DFT results

Compound  Symmetry  System  Functional  Remark  Result
eta2-CuAl  C2/m  dilute Ga solute  r²SCAN  it replaces Al  ΔH_sol at saturation 0.05 eV; volume change 0.2 Å³ per solute atom
tetragonal HfTiO4 (hafnium titanate)  I-4m2, tetragonal  (100) facet, HfTiO4 termination above HfTiO4, from the bulk band edges  HSE06  -  electron affinity (EA) 3.80 eV
RbSbO2  C2/c  (110) surface, ending in Rb over O  r²SCAN  -  surface energy σ 0.24 J/m²
V0.25Mg0.75B2  P6/mmm, hexagonal  random mixed crystal  r²SCAN  -  E_form -0.30 eV atom⁻¹
rhombohedral Zn3In2Se6  R3, rhombohedral  selenium-on-zinc antisite (Se_Zn), growth conditions giving the lowest defect formation energy  r2SCAN+rVV10 with HSE06 band edges  further charges may be stable  defect formation energy at mid-gap 1.35 eV
orthorhombic BaAl2O4 (barium aluminum oxide)  P212121, orthorhombic  (001) facet, Al2O3 termination above Al2O3, from the bulk band edges  HSE06  -  electron affinity (EA) 1.97 eV
tetragonal Li2CN2 (dilithium cyanamide)  I4/mmm, tetragonal  hydrogen interstitial (H_i)  HSE06  -  trap level Et − Ev (+/-) 2.87 eV; trap depth Ec − Et (+/-) 2.03 eV
orthorhombic InAl2N3  Cmc21, orthorhombic  (310) facet, InAlN2 termination above Al, from the bulk band edges  HSE06  -  electron affinity (EA) 2.93 eV
alpha-quartz SiO2  P3221  C on O's site next to Mg on Si's site  HSE06  -  pairing energy for (C_O–Mg_Si)[-] formed from C_O[0] + Mg_Si[-] (positive = bound) 1.99 eV; pairing energy for (C_O–Mg_Si)[2-] formed from C_O[0] + Mg_Si[2-] (positive = bound) -0.59 eV
tetragonal Ag2BeSiSe4  I-4, tetragonal  lithium on the beryllium site (Li_Be)  r2SCAN with HSE06 band edges  -  trap level Et − Ev (0/-) 0.19 eV; trap depth Ec − Et (0/-) 2.25 eV
triclinic Sn(PF6)F  P1, triclinic  fluorine monovacancy (V_F), Wyckoff site 1a, x = 0.54, y = 0.92, z = 0.87  r2SCAN+rVV10 with HSE06 band edges  further charges may be stable  zero-phonon energy for hole capture at a centre of charge -1 3.93 eV; dFC (hole capture, initial charge state -1) 1.74 eV; mean phonon energy of the q → q + 1 hole-capture transition with q = -1 27 meV; HR factor S, lower limit (h⁺ capture, charge state -1) 64.6; classical hole capture barrier (q = -1) 0.69 eV; luminescence band maximum for radiative capture of a hole by the defect with charge -1 2.20 eV
rhombohedral Sc4NiPt2Zn  R-3m, rhombohedral  (11-20) facet, Sc4NiPt2Zn termination above Sc4NiPt2Zn  r²SCAN  -  outward displacement of the outermost Sc atoms relative to the slab centre 0.06 Å; outward displacement of the outermost Pt atoms relative to the slab centre -0.27 Å; outward displacement of the outermost Zn atoms relative to the slab centre 0.05 Å; outward displacement of the outermost Ni atoms relative to the slab centre -0.35 Å
HfZrO4  Pc  vacancy of Hf next to a vacancy of O, an ordered alloy  PBE0  v_Hf–v_O(-4) may not be converged; v_Hf can rearrange into a lower defect  pairing energy for (V_Hf–V_O)[4-] formed from V_Hf[4-] + V_O[0] (positive = bound) 0.26 eV
orthorhombic Y3Cu4Sn4  Immm, orthorhombic  (001) facet, half a plane of Y termination above YSn2  r²SCAN  -  work function 2.70 eV
trigonal Sc2C (discandium carbide)  P-3m1, trigonal  one carbon and one scandium atom with their lattice sites swapped, charge: 0  r²SCAN  ends as another defect, in which an exchanged atom lies far from the site that it was given  formation energy of a pair of neighbouring anti-site defects 8.94 eV
Ca3Al2P4  C2/c  P vacancy, site 8f at 0.16 0.09 0.94, in the growth that favours it most  r2SCAN with HSE06 band edges  -  defect formation energy at mid-gap 1.38 eV
H-type lanthanum pyrosilicate  P-1, triclinic  -  r²SCAN  -  minimum silicon–oxygen bond distance d_min 1.60 Å; minimum lanthanum–oxygen bond distance d_min 2.40 Å
C49 hafnium disilicide  Cmcm, orthorhombic  (010) facet, Si termination above Hf  r²SCAN  -  surface energy σ 1.83 J/m²
ZrS3  Cmcm  As on S's site, site 8g at 0.2 0.91 0.25  r2SCAN+rVV10 with HSE06 band edges  -  trap level Et − Ev (3+/2+) 0.19 eV; trap depth Ec − Et (3+/2+) 1.63 eV; trap level Et − Ev (2+/+) 0.35 eV; trap depth Ec − Et (2+/+) 1.47 eV; trap level Et − Ev (+/0) 0.79 eV; trap depth Ec − Et (+/0) 1.03 eV
Cd0.625Sn0.375Se  P63mc, hexagonal  random mixed crystal  r2SCAN+rVV10  The cell didn't keep the structure that is given, since its atoms moved up to 2.0 Å from their sites and it was strained by 6%, so its values are those of a distorted form  mean atomic volume 29.0 Å³ per atom
orthorhombic BaYCuTe3  Cmcm, orthorhombic  yttrium-on-copper antisite (Y_Cu)  HSE06  further charges may be stable  trap level Et − Ev (2+/+) 1.04 eV; trap depth Ec − Et (2+/+) 0.12 eV; trap level Et − Ev (+/0) 1.13 eV; trap depth Ec − Et (+/0) 0.03 eV
rhombohedral Te4O9  R-3, rhombohedral  tellurium monovacancy (V_Te), Wyckoff position 18f (0.02, 0.28, 0.58), chemical potentials set by the host's decomposition products  r2SCAN+rVV10 with HSE06 band edges  further charges may be stable  defect formation energy at mid-gap 5.19 eV
monoclinic NiPdSi2  P21/m, monoclinic  (001) facet, Si termination above Pd  r²SCAN  -  outward displacement of the outermost Si atoms relative to the slab centre -0.21 Å
trigonal Ce2NiSiI2  P3m1, trigonal  -  r2SCAN+rVV10  -  saturation magnetization 0.13 T
BiTe  P-3m1  (0001) surface, ending in Te over Bi, Te, Bi, Te and Bi  r2SCAN+rVV10  -  surface energy σ 0.15 J/m²
orthorhombic CaPdIn2  Cmcm, orthorhombic  (100) facet, CaPdIn2 termination above CaPdIn2  r²SCAN  -  surface energy σ 1.01 J/m²
orthorhombic Pb(OH)I (lead hydroxide iodide)  Pnma, orthorhombic  -  r2SCAN with HSE06 band edges  only lower bounds  p-type pinning energy E_pin(p) − E_VBM 0.66 eV; EC − EF at the n-type dopability limit 1.45 eV
LiSi2N3  Cmc21  Li on Si's site  r2SCAN with HSE06 band edges  -  zero-phonon line for electron capture in charge state -2 3.15 eV; relaxation energy for electron capture in charge state -2 0.91 eV; average phonon energy for electron capture in charge state -2 86 meV; lower bound to the Huang-Rhys S factor for electron capture at a centre in charge state -2 10.5; classical barrier for nonradiative electron capture in the -2 charge state 1.39 eV; vertical emission energy for radiative electron capture by the -2 state 2.25 eV
V0.5Cr0.5O2  Cmmm, orthorhombic  random mixed crystal  r2SCAN+U  The cell didn't keep the structure that is given, since the atoms of one kind of site moved 0.22 Å together, so its values are those of a distorted form  alloy formation energy relative to the end members -49.8 meV per atom; interaction parameter Ω -0.597 eV per shared site; spin magnetisation per atom 0.50 μ_B/atom; D_calc 4.67 g/cc; relative volume of mixing ΔV_mix/V_Vegard 2.4 %
orthorhombic NbRh  Pmma, orthorhombic  neutral niobium monovacancy (V_Nb), 2e (0.25, 0, 0.05), Nb-rich environment  r²SCAN  -  formation energy of the unrelaxed defect 2.78 eV; net magnetic moment change Δμ 0.0 μB
rhombohedral Ga3VO7  R3m, rhombohedral  oxygen monovacancy (v_O), 9b position, fractional coordinates 0.2, 0.8, 0.77  DD-RSH-CAM  further charges may be stable; The perfect crystal gains by a distortion that a defect or a carrier set off in another calculation, so it is probably unstable at 0 K, and these numbers are for the undistorted form  trap level Et − Ev (2+/+) 3.31 eV; trap depth Ec − Et (2+/+) 3.42 eV
Cd2Sn2AsP3  C2  In on Cd's site, in the growth that favours it most  r2SCAN+rVV10 with HSE06 band edges  -  defect formation energy at mid-gap -0.06 eV